r²SCAN+rVV10 predicts that the etch step (*O)SiF3 + CF4(g) → *OCF3 + SiF4(g) (CF4 breaking the last Si-O back bond; once the site has reacted with 2 HF) on low-cristobalite SiO2(101) carrying 4.9 single silanol (≡Si–OH) sites per nm² (periodic slab with a lateral area of 1.63 nm²) has a zero-point energy term ΔZPE in the reaction barrier from the adsorbed state of 0.00 eV, a ZPE(TS) − ZPE(separated reactants) of 0.02 eV, a zero-point vibrational energy (ZPVE) correction to the pre-reaction adsorption energy of 0.02 eV and a ZPVE term in ΔEr (sep. reactants → sep. products) of 0.00 eV.
r²SCAN+rVV10 gives the etch step SF6(g) → 2 F (each on 2 Cu) + SF4 (on 1 Cu), where the SF4 is held only through its F, with no bond from its S to the surface (SF6 breaking its S-F bond) on bare Cu(110) (1.08 nm² cell) a difference in zero-point energy between the transition state and the adsorbed state (TS minus adsorbed) of -0.12 eV, a zero-point correction to the apparent activation barrier, measured from the separated reactants of -0.12 eV, a ΔZPE_ads (before reaction) of 0 eV and a ZPVE correction to ΔE_rxn (product relative to separated reactants) of -0.15 eV.
r²SCAN+rVV10 predicts that the etch step (*Ge)3GeH + H2O(g) + NH3(g) → (*Ge)3Ge(OH) + H2(g) + NH3(g) (H2O replacing H, with NH3 as the proton's relay) on Ge(111) with a single hydrogen atom chemisorbed on each first-layer germanium atom (periodic slab with a lateral area of 1.25 nm²) has a zero-point energy term ΔZPE in the reaction barrier from the adsorbed state of -0.06 eV, a ZPE(TS) − ZPE(separated reactants) of 0.07 eV, a ZPE contribution to E_coads of both molecules before reaction of 0.13 eV and a ZPVE term in ΔEr (sep. reactants → sep. products) of -0.14 eV.
r²SCAN+rVV10 predicts that the etch step (*Ge)(*Si)(*SiCl)SiCl + HCl(g) → (*Ge)(*SiCl)SiCl2 + *SiH (HCl breaking the Si-Si back bond; Ge in place of one of the site's Si neighbours) on Si(100)-(2×1), with one Cl on each dimer atom (1.18 nm² cell) has a zero-point energy term ΔZPE in the reaction barrier from the adsorbed state of -0.04 eV, a ZPE(TS) − ZPE(separated reactants) of -0.03 eV, a zero-point vibrational energy (ZPVE) correction to the pre-reaction adsorption energy of 0.01 eV and a ZPE correction to ΔE_rxn (product relative to separated reactants) of 0.06 eV.
r²SCAN+rVV10 gives the ligand transfer F* + BCl3 → Cl* + BFCl2, which hands Cl to a top Al atom (originally bonded to 3 O and 3 F; already with 2 Cl in place of as many F) on fluorinated α-phase Al2O3(0001) with 15.3 F per square nanometre (lateral cell area of 1.37 nm²) a difference in zero-point energy between the transition state and the adsorbed state (TS minus adsorbed) of -0.05 eV, a zero-point correction to the apparent activation barrier, measured from the separated reactants of -0.04 eV and a ΔZPE_ads (before reaction) of 0.01 eV.
r²SCAN+rVV10 gives the reaction O-H* + WF6 → O-WF5* + HF (first ligand exchange) on a-InGaZnO4 surface, OH coverage 6.9 nm⁻² (1.16 nm² slab cell) (remark: one patch of a glass that a learned potential made; other bonds change too) a ZPE shift of the forward reaction barrier, from the adsorbed state of -0.06 eV, a ΔZPE of the transition state relative to the separated reactants of 0.02 eV, a zero-point vibrational energy (ZPVE) correction to the adsorption energy of the reactant before it reacts of 0.07 eV and a change in the reaction energy on including ZPE, for separated reactants going to separated products of -0.07 eV.
r²SCAN+rVV10 predicts that the etch step CH3Cl(g) → CH3 (on 1 O) + Cl (on 2 Zn) (CH3Cl breaking its C-Cl bond) on bare wurtzite ZnO(10-10) (1.34 nm² cell) has a zero-point energy term ΔZPE in the reaction barrier from the adsorbed state of -0.03 eV, a ZPE(TS) − ZPE(separated reactants) of 0.00 eV, a zero-point vibrational energy (ZPVE) correction to the pre-reaction adsorption energy of 0.03 eV and a ZPE correction to ΔE_rxn (product relative to separated reactants) of 0.06 eV.
r²SCAN+rVV10 gives the reaction PH2* → PH* + H* (decomposition of an adsorbed fragment; the group's H moves to a surface Si atom that is two bonds from its site, and its P atom bonds to a surface Ge atom that is two bonds from its site) at the two atoms of one dimer (Si-PH2 and Si-H) on otherwise clean Si(001) 2×1 surface with one Ge atom in the nearest equivalent outermost-layer site not bonded to the site (2.36 nm² slab cell) (remark: a bare dimer is flat rather than buckled in some state) a zero-point correction to the activation barrier of -0.11 eV.
r²SCAN+rVV10 gives the ligand transfer F* + SiHCl(CH3)2 → H* + SiFCl(CH3)2, which hands H to a top In atom (originally bonded to 3 O and 3 F) on fluorinated bixbyite In2O3(111), with 3.4 F per nm² (1.78 nm² cell) a difference in zero-point energy between the transition state and the adsorbed state (TS minus adsorbed) of -0.03 eV, a zero-point correction to the apparent activation barrier, measured from the separated reactants of 0.01 eV, a ΔZPE_ads (before reaction) of 0.03 eV and a zero-point correction to ΔEr, non-interacting reactants to non-interacting products of -0.05 eV.
r²SCAN+rVV10 gives the reaction O-H* + HfCl4 → O-HfCl3* + HCl (first ligand exchange) on β-phase Si3N4(0001) with surface group densities of 6.0 nm⁻² (OH) and 6.0 nm⁻² (NH) (1.50 nm² slab cell) a ZPE shift of the forward reaction barrier, from the adsorbed state of -0.01 eV, a ΔZPE of the transition state relative to the separated reactants of 0.00 eV, a zero-point vibrational energy (ZPVE) correction to the adsorption energy of the reactant before it reacts of 0.01 eV and a change in the reaction energy on including ZPE, for separated reactants going to separated products of -0.14 eV.
r²SCAN+rVV10 gives the reaction O-H* + O-Hf(NEtMe)3* → (O)2Hf(NEtMe)2* + HNEtMe (later ligand exchange; following O-H* + Hf(NEtMe)4 → O-Hf(NEtMe)3* + HNEtMe; the grafted Hf is bonded to two O and one OH of the surface) on hydroxylated monoclinic ZrO2(001) with 7.5 bridging OH/nm² (1.07 nm² slab cell) a zero-point correction to the activation barrier of -0.09 eV and a ΔE_ZPE of the reaction, with the products at infinite separation of 0.03 eV.
r²SCAN+rVV10 predicts that the reaction Bi (second layer) + Si (top layer) → Bi (top layer) + Si (second layer) (direct exchange between the top two layers; the two bonded atoms swap places directly, with no adatom or vacancy to help) on clean Si(001)-2×1, strained by −3.0% in its plane (2.22 nm² cell) has a zero-point correction to the activation barrier (from an intermediate) of -0.02 eV and a zero-point energy correction to the reaction energy of 0.02 eV.
r²SCAN+rVV10 gives the etch step *AlBr + HBr(g) → *AlBr-Br + H (on 1 N) (HBr splitting its H-Br bond; once the site has reacted with 1 HBr) on (10-10) face of AlN with no preadsorbed species (periodic slab with a lateral area of 0.93 nm²) a zero-point correction to the activation barrier (from an intermediate) of -0.01 eV, a ZPE(TS) − ZPE(separated reactants) of 0.02 eV and a zero-point vibrational energy (ZPVE) correction to the pre-reaction adsorption energy of 0.01 eV.
r²SCAN+rVV10 predicts that the reaction NH3(g) + CH3* → NH2* + CH4(g) (exchange with a surface group; the molecule's H atom bonds to the surface group's C atom, and the rest of the molecule stays on the surface) at a surface B atom next to Ga on GaN(0001) with H background coverage around the reaction site (H adatoms at 0.75 per surface atom, one of them on an adjacent Ga, 1.05 nm² cell) has a ZPE shift of the forward reaction barrier, from the adsorbed state of -0.19 eV, a ΔZPE of the transition state relative to the separated reactants of -0.05 eV, a zero-point vibrational energy (ZPVE) correction to the adsorption energy of the reactant before it reacts of 0.14 eV and a change in the reaction energy on including ZPE, for separated reactants going to separated products of -0.03 eV.
r²SCAN+rVV10 predicts that the reaction H(g) + SiH3* → SiH2* + H2(g) (abstraction by a radical) at a surface C atom on otherwise H-covered 4H-SiC(000-1) (a neighbouring C bears H, 0.98 nm² cell) (remark: the saddle may be that of another motion) has a vibrational zero-point contribution to the energy barrier from the adsorbed state of -0.01 eV and a zero-point energy of the transition state relative to that of the isolated reactants of 0.02 eV.